We ran DFT (r2SCAN) on Cr at the (10-12)[1-210] symmetric tilt grain boundary of hcp Ru (Ru-site substitution, d = 2.9 Å from the GB plane, GB area per solute 0.69 nm²) (remark: this method missed its lab check) and found that its impurity segregation energy with respect to the substitutional position in bulk Ru (negative = attractive) is -0.09 eV.